Simulation summary

When Mg$_3$S$_5$Zn$_2$ (I4/mmm) is calculated with LDA, the formation energy is -1.3 eV atom⁻¹.

When Hf$_2$O$_8$TiV (C2/m) ((001) biaxial strain, ε$_∥$ = -2.4%, ε$_⊥$ = 0) is calculated with PBEsol, the magnetic moment is 0.1 Bohr magnetons per atom.

We ran GW (G0W0 from PBE) on AlGaN$_4$Sc$_2$ (P4/mmm) and found that its calculated E$_{gap}$ is 1.0 eV.

Measurements on unstrained GaMn3 (D0_22, I4/mmm) find an ordered moment of 3.29 μB (for Mn, 2b site, total magnitude, tilted 21 deg from c-axis, neutron diffraction). When D03 GaMn$_3$ (+3% strain applied along the [110] axis) is calculated with PBEsol, the D(E) averaged from about 0.2 eV below to about 0.2 eV above E$_F$ is 0.893 states/eV per atom, the Fermi-surface average of v$_F$ is 1.716 10⁵ m/s, the largest atomic spin magnetic moment is 2.546 μB, the ΔE vs. the undeformed cell is 1.138 meV atom⁻¹ and the σ (uniaxial, tension positive) is 3.951 GPa.

When Al$_6$AsN$_5$ (P3m1) is calculated with SevenNet-0 (machine-learned potential) (remark: doubtful: it relaxed to a cell whose proportions differ from the given one's by over 8%), the modulus of rigidity (Hill average) is 63.55 GPa, the VRH-averaged elastic modulus E is 167.6 GPa, the C11 is 245.6 GPa, the C12 is 102.5 GPa, the C13 is 101.0 GPa and the C33 is 284.9 GPa.

When trigonal ordered HgS0.25Se0.25Te0.5 (P3m1) (+2.4% uniaxial strain along [0001]) is calculated with Stillinger-Weber (force field), the atomic volume is 30 Å³/atom.

Measurements on CuGaTe2 (I-42d) find a melting point of 1150 K (chalcopyrite). We ran PBEsol on chalcopyrite CuGaTe$_2$ and found that its melting temperature is 857.2 K.

We ran SevenNet-l3i5 (machine-learned potential) on Ga3AlO6 (R3) (+1.2% uniaxial strain along [11-20]) and found that its atomic volume is 10 Å³/atom.

When HgS (Cmcm) is calculated with vdW-DF2, the D(E) averaged from about 0.2 eV below to about 0.2 eV above E$_F$ is 0.301 states/eV per atom and the Fermi-surface average of v$_F$ is 3.539 10⁵ m/s.

When As$_3$SbTa$_5$ (Cm) ((001) biaxial strain, ε$_∥$ = +2%, ε$_⊥$ = 0) is calculated with PBEsol, the mean nearest-neighbor separation is 2.681 angstrom, the minimum first-shell distance around As is 2.630 angstrom and the first-shell As bond distance (max.) is 2.886 angstrom.

When FeNiPt$_2$ (P4/mmm) is calculated with PBE, the atomic volume is 14 Å³/atom.

We ran AM05 on rock-salt AsSn and found that its D(E) averaged from about 0.2 eV below to about 0.2 eV above E$_F$ is 0.318 states/eV per atom and its Fermi-surface average of v$_F$ is 14.97 10⁵ m/s.

We ran GW (G0W0 from PBE) on BBe$_2$F$_2$LiO$_3$ (R32) and found that its calculated E$_{gap}$ is 9.3 eV.

We ran HSE06 on AlTaO4 (Cmc21) and found that its calculated E$_{gap}$ is 4.9 eV.

We ran LDA on marcasite-type FeSe$_2$ and found that its modulus of rigidity (Hill average) is 108.8 GPa, its VRH-averaged elastic modulus E is 261.1 GPa, its Poisson's ratio from the Hill-averaged bulk and shear moduli is 0.200, its polycrystalline longitudinal sound velocity is 6.205 km/s and its polycrystalline transverse sound velocity is 3.801 km/s.

We ran LDA on Pb$_2$TiZr (Pmma) (+2% strain applied along the [100] axis) and found that its calculated E$_{gap}$ is 0.0 eV.

We ran PBE on N$_3$NbTaV (P3m1) ((0001)-plane biaxial strain: +3.6%) and found that its ΔE vs. the undeformed cell is 55.61 meV atom⁻¹ and its average in-plane stress (tensile positive) is 22.71 GPa.

We ran PBE on Si11C (Cm) (+4.5% shear strain between [010] and [001]) and found that its D(E) averaged from about 0.4 eV below to about 0.4 eV above E$_F$ is 0.081 states/eV per atom.

When Cu$_2$GaO$_4$Sc (P-3m1) is calculated with AM05, the CBM effective mass is 0.46 m₀.

We ran rSCAN on TaNbO5 (Cmcm) (at 2 GPa) and found that its calculated E$_{gap}$ is 1.8 eV.

When AgAlAuLi (F-43m) is calculated with PBEsol, the D(E) averaged from about 0.2 eV below to about 0.2 eV above E$_F$ is 0.264 states/eV per atom and the Fermi-surface average of v$_F$ is 12.15 10⁵ m/s.

When Al$_2$C$_2$Mo$_3$Ti (P3m1) (-1% strain applied along the [0001] axis) is calculated with PBEsol, the average strain perpendicular to the loading direction is 0.296 %.

When Na$_2$H$_3$CO$_4$F (P2$_1$/m) ((010) biaxial strain, ε$_∥$ = +2%, ε$_⊥$ = 0) is calculated with HSE06@PBE, the calculated E$_g$^dir is 7.021 eV.

We ran WC on NiRuSi$_4$ (R-3m) and found that its D(E) averaged from about 0.2 eV below to about 0.2 eV above E$_F$ is 0.351 states/eV per atom.